PBEsol predicts that a single adatom of Hf at a step of type A (square microfacet) on Ti(0001) has a minimum Ti distance at the step's foot of 2.68 angstrom and an unsigned Hirshfeld atomic spin moment at the foot of the step of 0.01 Bohr magnetons.